First-principles data

Q: What does rev-vdW-DF2//r²SCAN+rVV10 give for MoCl5 adsorbed on a full inhibitor layer of aniline (bound by aniline + OH* → C6H6N* + H2O; 4.2 per nm²) on amorphous HfO2 with 6.7 OH/nm² (1.19 nm² cell) (remark: not checked against measurements; one patch of a glass that a learned potential made; the adsorbed precursor is ionized, so this holds only at about one per cell)?
A: The molecular adsorption energy (negative if bound) is -0.76 eV.

Task: estimate the HSE06 ΔSCF on r²SCAN+rVV10 geometries result for a Br atom (bonded to Al) of intact adsorbed AlBr3 on α-cristobalite SiO2(101) surface with 4.9 single silanol groups per nm² (coverage 0.61 per nm²) (remark: its lab check passed, but had no case like this).
Answer: core-level Br 3d5/2 binding energy (from the vacuum level of the adsorbate-free surface, calibrated to one measured line) 74.90 eV

Task: estimate the r²SCAN+rVV10//rev-vdW-DF2 result for the reaction AlH(Cp)* → Al(Cp)* + H* on Al-terminated Al3Ti(110) (remark: the same calculation in rev-vdW-DF2 missed its lab check).
Answer: activation barrier from the adsorbed reactant 0.36 eV

Q: What does HSE06-D3(BJ)//r²SCAN+rVV10 give for the etch step (*Si)3SiH + H2O(g) + H2O(g) → (*Si)2SiH(OH) + *SiH + H2O(g) (H2O breaking the Si-Si back bond, with a second H2O as the proton's relay) on Si(111) terminated with one H per outermost Si atom (1.15 nm² cell) (remark: not checked against measurements)?
A: The co-adsorption energy of both molecules before reaction (negative if bound) is -0.46 eV, the reaction energy (from the separated reactants to the separated products) is 0.24 eV, the reaction energy (from the separated reactants to the adsorbed products, before desorption) is -0.14 eV and the desorption energy of the gaseous product is 0.38 eV.

Task: estimate the HSE06 on r²SCAN geometries result for an O atom (bonded to 1 In, 1 Ga and 2 Zn; 2.57 Å from the defect) at interstitial H (charge -1; as H on metal; nearest metals Zn at 1.7 Å, In at 1.8 Å, Ga at 3.0 Å, Zn at 3.0 Å and Ga at 3.5 Å) in amorphous InGaZnO4 quenched at 270 K/ps (remark: such values missed their lab check; a learned potential made the glass; usually not the lowest form at this charge).
Answer: quadrupole coupling C_Q of ¹⁷O -3.20 MHz

Q: What does transition-state theory on optB88-vdW//r²SCAN+rVV10 give for the reaction Mo(NtBu)2(NMe2)2 → Mo(NtBu)2(NMe2)* + NMe2* (Mo(NtBu)2(NMe2)2 = bis(tert-butylimido)bis(dimethylamido)molybdenum) at a full inhibitor layer of acetylacetone (enol) (bound by Hacac → C5H7O2* + ½ H2; 3.3 per nm²) on clean Mo(110) (1.54 nm² cell, gas at 10 Pa) (remark: not checked against measurements; from a constrained structure, not a true saddle; the final products' energy is unknown; with estimated vibrations)?
A: The log10 of the net rate per site in s⁻¹, ignoring competing reactions (150 °C) is -62.6, the log10 of the net rate per site in s⁻¹, ignoring competing reactions (250 °C) is -52.1 and the log10 of the net rate per site in s⁻¹, ignoring competing reactions (350 °C) is -44.9.

Q: What does LAK give for niobium tin carbide MAX phase in P63/mmc, No. 194 (remark: not checked against measurements)?
A: The product ρλ of resistivity and mean free path (constant mean free path, along a) is 9.92 ×10⁻¹⁶ Ω m², the product ρλ of resistivity and mean free path (constant mean free path, along c) is 18.6 ×10⁻¹⁶ Ω m² and the product ρλ of resistivity and mean free path (constant mean free path, averaged over directions) is 11.8 ×10⁻¹⁶ Ω m².

Q: What does vdW-DF2 give for SiMe2Cl2 adsorbed on bare Ru(0001) (coverage 0.99 per nm², reacted: split into SiC2H6Cl (on Ru) and Cl (on Ru), 1 Si-Cl bond opened) (remark: the same calculation in r2SCAN+rVV10 missed its lab check; other products may be lower)?
A: The reactive adsorption energy from the gas (negative if exothermic) is -1.53 eV.

Q: What does r²SCAN+rVV10//rev-vdW-DF2 give for the reaction EtCpH* → (EtCp)* + H* on Al/Co-terminated CoAl(110) (EtCpH: 1-ethylcyclopentadiene) (remark: not checked against measurements; the slab's lower magnetic state isn't used)?
A: The reaction energy (each species adsorbed separately) is -0.15 eV.

Q: What does HSE06 at r²SCAN's lattice give for a C–Ti defect pair (C_Si–Ti_Si) in 4H-silicon carbide (4H polytype, charge 0, C1 symmetry, local vibrational mode: the 3rd highest of 5 found about its light atoms, in a phonon gap) (remark: its lab check passed, but had no case like this; the defect has a further local mode, which wasn't calculated)?
A: The harmonic wavenumber is 721 cm-1.

Task: estimate the a mean-field microkinetic model on r²SCAN+rVV10//rev-vdW-DF2 (worse than guessing on published processes) result for thermal ALD of RuAl on Al-terminated RuAl(100) from Ru(acac)3, then Al(C2H5)3 (doses: 10 Pa for 2 s then 100 Pa for 10 s, with 5 s purges, acac: acetylacetonate) (remark: this model missed its lab check; the model has no sink for the precursor's carbon, so any that stays limits growth; saturation is unsure, as dense layers rebuild the surface; no growth of RuAl, with solid C favoured; that may be false, as this functional puts deposition too far uphill).
Answer: net Al growth per cycle (100 °C) 0.00 atoms/nm² and net Ru growth per cycle (100 °C) 0.00 atoms/nm²

Q: What does r²SCAN on r²SCAN+rVV10 geometries give for the adsorbed product of the step Hf-N-H* + AlCl3 → Hf-N-AlCl2* + HCl (earlier: HfCl4 binds at N-H and loses Cl as HCl, then NH3 replaces the grafted group's Cl with NH2, releasing HCl (three times)) on (0001) surface of β-Si3N4 with NH2 and NH coverages of 6.0 and 6.0 nm⁻² (coverage 0.67 per nm²) (remark: the product may have lower forms)?
A: The shift of the vacuum level by the adsorbate (relative to the adsorbate-free surface) is 1.53 eV.

Task: estimate the HSE06//r²SCAN+rVV10 result for a rearranged form of bare β-Ga2O3(010), after replacing 10.2 O per nm² by S (1.37 nm² cell) (remark: a rebuilt layer, which a real surface needn't reach).
Answer: shift of the vacuum level from the unmodified surface (against the potential deep in the slab) -0.36 eV

Task: estimate the optB88-vdW//r²SCAN+rVV10 result for the reaction [CHO2]* + Ru(tmm)(CO)3 → [CHO2]Ru(tmm)(CO)2* + CO (Ru(tmm)(CO)3 = tricarbonyl(trimethylenemethane)ruthenium) at a full inhibitor layer of HCOOH (bound by HCOOH → CHO2* + ½ H2; 5.6 per nm²), less one molecule per cell, on bare TiN(100) surface (1.78 nm² cell) (remark: not checked against measurements).
Answer: transition-state energy (relative to the separated reactants) 0.78 eV, activation barrier (from the adsorbed state) 1.87 eV, reaction energy (from the separated reactants to the adsorbed products) 0.48 eV and reaction energy (from the separated reactants to the separated products) 1.03 eV

Task: estimate the rev-vdW-DF2 result for HfGa2-type TiAl2.
Answer: highest phonon frequency, without LO-TO splitting 386 cm-1, zero-point energy 0.047 eV/atom and vibrational entropy at 298 K per mole of formula units 68.0 J/(mol K)

Task: estimate the RPBE result for Ag at the Σ3 (112)[1-10] symmetric tilt grain boundary in fcc Cu (1.6 solute atoms per nm²) (remark: the same calculation in r2SCAN missed its lab check).
Answer: segregation energy from its most stable site in bulk Cu (negative if bound) (most stable site) -0.23 eV